DFT results

According to GFN1-xTB (tight binding), ordered Si0.25Ge0.75C in #215 (under biaxial strain of -3% in the (111) plane) has a strain energy per atom of 29.45 meV per atom and a mean biaxial stress (tension positive) of -13.66 GPa. At the PBEsol level, In2Al2PAs3 in Cm (-2.4% uniaxial strain along [010]) shows a strain energy per atom of 4.248 meV per atom and a σ_uniaxial (tensile > 0) of -2.303 GPa. At the MACE-MPA-0+D3(BJ) (machine-learned potential) level, Ti3Pt3GeSi2 in #174 (+3.38% [1-100]/[0001] shear strain) shows a strain energy per atom of 5.863 meV per atom and a shearing stress of 3.785 GPa. At the PET-OMAD-S (machine-learned potential) level, ordered In0.5Al0.5Sb in #156 (+2% uniaxial deformation along [11-20]) shows a strain energy per atom of 2.228 meV per atom and a σ_uniaxial (tensile > 0) of 1.149 GPa. According to GFN1-xTB (tight binding), ordered Al0.25Ga0.75N in #156 (-2.25% strain along [11-20], no Poisson relaxation) has a strain energy per atom of 3.630 meV per atom and a σ_uniaxial (tensile > 0) of -4.104 GPa. According to GFN1-xTB (tight binding), B20 CoSi in #198 (under biaxial strain of +0.8% in the (111) plane) has a strain energy per atom of 1.256 meV per atom and a mean biaxial stress (tension positive) of 2.123 GPa. At the MACE-MPA-0+D3(BJ) (machine-learned potential) level, WMoSSe3 in P3m1 (+0.8% uniaxial strain along [11-20]) shows a strain energy per atom of 0.780 meV per atom and a σ_uniaxial (tensile > 0) of 1.563 GPa. At the PET-OMat-S (machine-learned potential) level, ordered Hf0.375Ti0.625N in #10 (under biaxial strain of +1% in the (001) plane) shows a strain energy per atom of 2.946 meV per atom and a mean biaxial stress (tension positive) of 4.520 GPa.